DFT results

WMo₃Te₄Se₄ (#156); r2SCAN+rVV10 (remark: without LO-TO splitting); top optical phonon 342 cm⁻¹
In2Se3 (Imm2); HSE06; electronic permittivity 6.66; refractive index 2.58; birefringence 0.036; reflectance below the gap 0.195; electronic polarisability 22.7 Å³ per formula unit [experimental value: In2Se3 (phase not stated): electronic permittivity 9.53]
SrBiO₂F (#11); r2SCAN; mean phonon frequency (Sr) 139 cm-1; mean phonon frequency (Bi) 115 cm-1; mean phonon frequency (O) 383 cm-1; mean phonon frequency (F) 204 cm-1
lanthanum yttrium silver sulfide (La₂YAgS₅) (#36); r2SCAN; vibrational free energy (50 K) 31 meV/atom; vibrational free energy (100 K) 27 meV/atom; vibrational free energy (200 K) 6 meV/atom; vibrational free energy (298 K) -25 meV/atom; vibrational free energy (600 K) -162 meV/atom; vibrational free energy (1000 K) -403 meV/atom
yttrium magnesium scandium sulfide (YMgScS₄) (#74); r2SCAN; highest polar longitudinal frequency 396 cm-1
potassium cadmium arsenide (KCdAs) (#129); r2SCAN+rVV10; energy of formation -0.56 eV per atom
Sr4GeP4 (P-43n); r2SCAN and r2SCAN+rVV10; static permittivity 15.2
ZnSe (zinc monoselenide) (#160); r2SCAN; powder d 14.3 pm/V; largest d with pump and harmonic polarised alike 25.8 pm/V; Miller ratio 0.092 pm/V